Calculated properties

GFN1-xTB (tight binding) gives Zr2Se3S in Cm ((100)-plane biaxial strain: +0.5%) (remark: doubtful: it relaxed to a cell whose proportions differ from the given one's by over 8%) an energy relative to the unstrained cell of 0.368 meV/atom and a mean in-plane stress, positive in tension of 0.483 GPa. DFT-PBE gives MgZnO2 in R3m (+2.4% uniaxial strain along [11-20], other dimensions held) an energy relative to the unstrained cell of 4.152 meV/atom and a uniaxial stress, positive in tension of 4.694 GPa.